Calculated properties

Task: estimate the r2SCAN+D3(BJ) result for gallium incorporated on the zinc sublattice (Ga_{Zn}) in rhombohedral LaAu4ZnAl2 [R-3m] (1 of 4 replaced).
Answer: density of states within about 0.4 eV of the Fermi energy 0.381 states/eV per atom

Task: estimate the PBE0 result for orthorhombic Ba4TeSeH4 [Cmmm].
Answer: ΔH_mix relative to Ba2TeH2 (I4/mmm) and Ba2SeH2 (I4/mmm) 10.61 meV per atom

Task: estimate the HSE06 hybrid DFT result for lanthanum incorporated on the strontium sublattice (La_{Sr}) (next to 3 Au and 4 Cu) in monoclinic Sr2AuCu [P21/m] (1 of 16 replaced).
Answer: density of states within about 0.4 eV of the Fermi energy 0.480 states/eV per atom

Task: estimate the PET-OMat-S (machine-learned potential) result for hexagonal HfMo2N3 [P6322] (remark: without LO-TO splitting).
Answer: top zone-centre optical mode 549 cm^-1

Q: What does DFT (PBEsol) give for orthorhombic RhCu5(100) surface [Cmmm] (t_film = 3.7 Å) (remark: doubtful)?
A: The density of states within about 0.2 eV of the Fermi energy is 0.682 states/eV per atom.

Task: estimate the r2SCAN+D4+SOC result for orthorhombic La7Bi3N2(100) surface [Cmmm] (t_film = 7.7 Å).
Answer: work function 2.64 eV

Q: What does HSEsol give for trigonal ZrGe2O6 [P-31m]?
A: The calculated min. direct gap is 5.458 eV and the hole eff. mass (directional harmonic avg.) is 1.776 m_e.

Task: estimate the HSE06 hybrid DFT result for tetragonal Y2IrSi2(100) surface [P4/mbm] (t_film = 9.7 Å).
Answer: work function 3.35 eV